DFT results

At the DFT-HSE06 level, GeSb2O6 in P312 shows a theoretical direct band gap of 3.24 eV.
According to DFT-HSE06, FrBO2 in Pnma has a theoretical band gap E_g of 4.82 eV.
At the DFT-r2SCAN level, Al8Mg8LaCaSrCsN16 (1 1 0) in I-4 (remark: may be polar) shows an E_surf of 1.55 J/m^2.
According to r2SCAN+D4, Nb3Te2Br4 in C2/m has an E_exf per unit area of 12.6 meV Å⁻².
At the DFT-PBEsol level, ZnCo in Pmma shows a density of 8.91 g/cm³, a formation energy with respect to competing phases of 80 meV atom⁻¹ and a N(E_F) of 1.28 per eV per atom.
At the r2SCAN+rVV10 level, NiYSi2 in Cmcm shows an average formation energy E_f for a vacancy set of 1.90 eV.
According to G0W0@r2SCAN, MgSc2O4 in Fd-3m has a theoretical lowest direct G₀W₀ quasiparticle gap including SOC of 6.81 eV and a theoretical energy difference between the lowest direct and fundamental quasiparticle gaps (G₀W₀ including spin–orbit coupling) of 0.00 eV.
According to r2SCAN+rVV10, Rb2MgSiTe2Se2 in Fmm2 has a cell volume per atom of 31.4 Å3/atom.
According to r2SCAN+rVV10, Er2SrTe4 in P2/m (remark: 4f moments left out) has a magnetization M of 0.00 μB/atom.
According to DFT-r2SCAN, Al3CuTi2 in R-3m has a shear modulus of elasticity of 93 GPa and a Young's modulus E of 225 GPa.
At the HSEsol level, Sn8In31BiS32 in R3 shows a theoretical direct band gap of 1.75 eV and a density of 5.00 g/cm³.
At the DFT-r2SCAN level, the (010) surface of Cu2Ti2O5 in P-1 shows an E_surf of 0.37 J/m^2.
At the DFT-r2SCAN level, the (001) surface of Tm2Rh3Ge5 in C2/c shows a non-dissociative CH4 adsorption energy with the r2SCAN functional of -0.19 eV.
At the DFT-r2SCAN level, Hf3Zn8Mg24Li4O40 in P1 shows a bulk modulus of 157 GPa.
According to r2SCAN+D4, Y4Rh3O6H2Se2S2 (0001) in P-3m1 has an E_surf of 0.24 J/m^2.
According to DFT-HSE06, AlGaIn2N4 in R3m has a theoretical direct band gap of 1.42 eV and a theoretical energy gap including spin-orbit interaction of 1.41 eV.
At the r2SCAN+rVV10 level, Rb2GdYO4 in P2/m shows a density of 5.82 g/cm³, a formation energy with respect to competing phases of 2 meV atom⁻¹ and an E_coh of 5.68 eV per atom.
According to DFT-r2SCAN, MgBe2P2O8 in P-31c has a cell volume per atom of 9.9 Å3/atom.
At the DFT-r2SCAN level, Nb2CoSi2 in C2/m shows a heat of formation of -0.67 eV per atom.
At the DFT-r2SCAN level, Sn3Al2Ir3Os3Ta5Li2 (0 0 1) in C2 shows an E_surf of 2.29 J/m^2.
At the r2SCAN+rVV10 level, marcasite-type ruthenium diantimonide shows a magnetization M of 0.00 μB/atom.
At the DFT-r2SCAN level, Cu2ZnAl3PS5 in P-4 shows a heat of formation of -0.94 eV per atom.
At the DFT-r2SCAN level, InCuPdNi in Pmmm shows a heat of formation of -0.22 eV per atom.
According to DFT-r2SCAN, Ni2MgGe in Pnma has a magnetization M of 0.00 μB/atom.
At the DFT-HSE06 level, CaMg15Ge16AsN31 in P1 shows a theoretical energy gap including spin-orbit interaction of 3.15 eV.
At the r2SCAN with independent particles and HSE06's gap, where absorption reaches 1 per μm level, SiC in Pnma (gap: HSE06, wavelength: 589, thickness: 500) (remark: 1.49 eV above the gap) shows a threshold energy hν for an absorption coefficient of 1 per micron of 4.83 eV.
According to DFT-r2SCAN, Au4Pd19Ti3Mg2 in C2/m has a density of 11.64 g/cm³, a formation energy with respect to competing phases of 21 meV atom⁻¹, an E_coh of 4.36 eV per atom and a N(E_F) of 0.49 per eV per atom.
At the DD-RSH-CAM, as a correction to r2SCAN level, Li2Cs2SeS (0 0 1) in Pmma shows an ionisation potential of the most stable crystal face calculated with DD-RSH-CAM of 3.11 eV and a DD-RSH-CAM electron affinity of -1.29 eV.
According to HSE06, as a correction to r2SCAN+rVV10, MgCs2Te2 (0 1 0) in Ibam has an ionisation energy (IE) of the most stable crystal face calculated with HSE06 of 3.92 eV and a depth of the HSE06 conduction band minimum below the vacuum level of 0.80 eV.
At the r2SCAN+rVV10 level, Al2NaKTe2S2 (0 0 1) in C2/c (atoms: as cut) shows a semilocal ionisation potential IP = E_vac − E_V of 5.23 eV and a semilocal EA of 2.71 eV.
At the r2SCAN+rVV10 level, BeHg3Se4 (1 0 2) in I-42m shows an E_surf of 0.37 J/m^2.
At the DFT-r2SCAN level, Hg3Cs2C22 in P-1 shows a density of 4.92 g/cm³, a formation energy with respect to competing phases of 24 meV atom⁻¹, an E_coh of 6.35 eV per atom and a N(E_F) of 0.19 per eV per atom.